DFT results

Within r²SCAN, orthorhombic SrZn₂Al in Cmcm is found to have a plasma frequency of 4.31 eV, a square root of the mean-square Fermi velocity of 6.55 ×10⁵ m/s, a ρλ of 18.5 ×10⁻¹⁶ Ω m², a minimum unscreened plasma frequency of 3.62 eV, a max. plasma freq. of 4.91 eV and a resistivity scaling figure of merit ρλ for the best axis of 15.3 ×10⁻¹⁶ Ω m².
trigonal LaNiI in P-3m1 was studied in r2SCAN+rVV10 shifted to the HSE06 gap, where its computed absorption onset energy minus bandgap equals 0.10 eV, its threshold energy for direct absorption of 10 per micrometer equals 0.50 eV, its absorption coefficient at 589 nm from direct transitions equals 26 per μm and its maximum theoretical PV efficiency for a 0.5-micrometer-thick absorber (direct absorption only) equals 5.8 %.
tetragonal Tl₂SeCl₂F₄ in I4/mmm was studied in r²SCAN, where its Cl NQCC (absolute value) equals 32.2 MHz, its highest pure quadrupole resonance frequency of chlorine equals 16.1 MHz, its main component Vzz of the EFG tensor at F equals 12.6 ×10²¹ V/m² and its EFG asymmetry (F) equals 0.09.
orthorhombic CuAg₆Zn₅ in Immm was studied in r²SCAN, where its Cu 3d orbital occupancy per atom equals 9.8, its centre of gravity of the occupied Cu 3d states with respect to the Fermi energy equals -2.66 eV, its Ag 4d orbital occupancy per atom equals 9.9, its centre of gravity of the occupied Ag 4d states with respect to the Fermi energy equals -5.36 eV, its Zn 3d orbital occupancy per atom equals 10 and its centre of gravity of the occupied Zn 3d states with respect to the Fermi energy equals -7.81 eV.